gaseous SeCl4 (name: selenium tetrachloride) was studied in CCSD(T)//ωB97X-D3(BJ) (remark: not checked against measurements), where its vertical ionisation energy (VIE) equals 10.36 eV, its adiabatic ionization energy (cation is a weakly bound complex of fragments) equals 9.67 eV, its vertical electron affinity equals 1.93 eV and its vertical detachment energy of the anion equals 4.61 eV.
gaseous Al(acac) (name: (acetylacetonato)aluminium) was studied in PBE0-D3(BJ)//ωB97X-D3(BJ) (remark: not checked against measurements), where its vertical ionisation energy (VIE) equals 7.17 eV, its first adiabatic ionization energy equals 6.67 eV, its vertical electron affinity equals 0.37 eV, its EA_adiab equals 0.74 eV and its vertical detachment energy of the anion equals 1.07 eV.
Within PBE0-D3(BJ)//ωB97X-D3(BJ), gaseous InMe2(iPr) (name: isopropyldimethylindium) (remark: not checked against measurements) is found to have a vertical ionisation energy (VIE) of 8.05 eV, a first adiabatic ionization energy of 7.07 eV, an EA_adiab of 0.34 eV and a vertical detachment energy of the anion of 1.03 eV.
gaseous Ni(iPr-amd) (name: (N,N'-diisopropylacetamidinato)nickel) was studied in B2GP-PLYP-D3(BJ)//ωB97X-D3(BJ) (remark: not checked against measurements), where its vertical ionisation energy (VIE) equals 6.50 eV, its first adiabatic ionization energy equals 6.32 eV and its vertical electron affinity equals 0.23 eV.
Within B2GP-PLYP-D3(BJ)//ωB97X-D3(BJ), gaseous CaF (name: calcium monofluoride) (remark: not checked against measurements) is found to have a vertical ionisation energy (VIE) of 5.92 eV, a first adiabatic ionization energy of 5.88 eV, a vertical electron affinity of 0.90 eV, an EA_adiab of 0.94 eV and a vertical detachment energy of the anion of 0.96 eV.
gaseous TeH(OEt) (name: ethoxohydridotellurium) was studied in B2GP-PLYP-D3(BJ)//ωB97X-D3(BJ) (remark: not checked against measurements), where its vertical ionisation energy (VIE) equals 8.46 eV, its first adiabatic ionization energy equals 8.13 eV, its EA_adiab equals 0.71 eV and its vertical detachment energy of the anion equals 1.59 eV.
Within r2SCAN-D4//ωB97X-D3(BJ), gaseous Ru(CO)3(N2) (name: tricarbonyl(dinitrogen)ruthenium) (remark: not checked against measurements) is found to have a vertical ionisation energy (VIE) of 8.25 eV, a first adiabatic ionization energy of 7.62 eV, a vertical electron affinity of 1.36 eV, an EA_adiab of 1.86 eV and a vertical detachment energy of the anion of 2.24 eV.
gaseous VH4 (name: vanadium tetrahydride) was studied in r2SCAN-D4//ωB97X-D3(BJ) (remark: not checked against measurements), where its vertical ionisation energy (VIE) equals 9.34 eV, its adiabatic ionisation potential (AIP) for forming the rearranged cation equals 6.89 eV, its vertical electron affinity equals 2.08 eV, its EA_adiab equals 2.38 eV and its vertical detachment energy of the anion equals 2.56 eV.
Within ωB97M-V//ωB97X-D3(BJ), gaseous Si(OMe)3(OAc) (name: (acetato)trimethoxysilane) (remark: not checked against measurements) is found to have a vertical ionisation energy (VIE) of 10.37 eV and a first adiabatic ionization energy of 9.35 eV.
gaseous In(O2CH)2 (name: bis(formato)indium) was studied in CCSD(T)//ωB97X-D3(BJ) (remark: not checked against measurements), where its vertical ionisation energy (VIE) equals 8.65 eV, its first adiabatic ionization energy equals 7.44 eV, its vertical electron affinity equals 2.11 eV, its EA_adiab equals 2.87 eV and its vertical detachment energy of the anion equals 3.68 eV.
gaseous SnO (name: tin monoxide) was studied in r2SCAN-D4//ωB97X-D3(BJ) (remark: not checked against measurements), where its vertical ionisation energy (VIE) equals 10.02 eV, its first adiabatic ionization energy equals 9.59 eV, its vertical electron affinity equals 0.67 eV, its EA_adiab equals 0.77 eV and its vertical detachment energy of the anion equals 0.77 eV.
Within CCSD(T)//ωB97X-D3(BJ), gaseous MgH(OEt) (name: ethoxohydridomagnesium) (remark: not checked against measurements) is found to have a vertical ionisation energy (VIE) of 9.63 eV, a first adiabatic ionization energy of 9.14 eV, an EA_adiab of 0.21 eV and a vertical detachment energy of the anion of 0.80 eV.
gaseous Rh(O)H (name: hydridooxorhodium) was studied in CCSD(T)//ωB97X-D3(BJ) (remark: not checked against measurements), where its vertical ionisation energy (VIE) equals 9.29 eV, its first adiabatic ionization energy equals 9.13 eV and its vertical electron affinity equals 1.74 eV.
Within ωB97M-V//ωB97X-D3(BJ), gaseous Ir(EtCp)(cod) (name: (1,5-cyclooctadiene)(ethylcyclopentadienyl)iridium) (remark: not checked against measurements) is found to have a vertical ionisation energy (VIE) of 7.07 eV and a first adiabatic ionization energy of 6.56 eV.
gaseous Zr(SiH3)4 (name: tetrakis(silyl)zirconium) was studied in CCSD(T)//ωB97X-D3(BJ) (remark: not checked against measurements), where its vertical ionisation energy (VIE) equals 9.03 eV, its adiabatic ionisation potential (AIP) for forming the rearranged cation equals 6.42 eV, its vertical electron affinity equals 2.16 eV, its EA_adiab equals 2.53 eV and its vertical detachment energy of the anion equals 2.69 eV.
gaseous HfS2 (name: hafnium disulfide) was studied in PBE0-D3(BJ)//ωB97X-D3(BJ) (remark: not checked against measurements), where its vertical ionisation energy (VIE) equals 8.41 eV, its first adiabatic ionization energy equals 8.08 eV, its vertical electron affinity equals 2.43 eV, its EA_adiab equals 2.49 eV and its vertical detachment energy of the anion equals 2.68 eV.